Computed values

C substituting for O (6-fold site) in Ba3SrTa2O9 in P-3m1 (3.7% C) was studied in HSE06 hybrid DFT, where its calculated largest energy gap near the Fermi level equals 2.355 eV, its calculated energy of the lowest unoccupied state relative to the highest occupied state equals 2.355 eV and its total spin moment ms of the cell equals 2 μ_B.
Within HSE06 hybrid DFT, Mg2Co4AsP3 in Amm2 is found to have a mean atomic volume of 13 Å³/atom.
Within r2SCAN meta-GGA, a Gd dopant on a La site in LaRhBN in P4/nmm (1 out of 8) is found to have a ΔE_sub of 0.1 eV.
Within GGA-PBEsol, a F dopant on a N site in Sr3MgN in R-3m (1 out of 7) is found to have a ΔE_sub of -4.9 eV.